crystal & system & functional & result \\
\hline
[IrCl2(H2O)4]²⁺ dissolved in water & six-coordinate octahedral, total spin 1/2 & B3LYP-D4/C-PCM with no outer waters & bond length from Ir to Cl 2.264 Å; shortest bond length from Ir to water 2.055 Å; longest bond length from Ir to water 2.074 Å \\
aqueous-phase [IrCl(OH)(H2O)4]+ & S = 0 state in an octahedral environment & B3LYP-D4/C-PCM with no outer waters & bond length from Ir to Cl 2.339 Å; bond length from Ir to hydroxide 1.999 Å; shortest bond length from Ir to water 2.069 Å; longest bond length from Ir to water 2.140 Å \\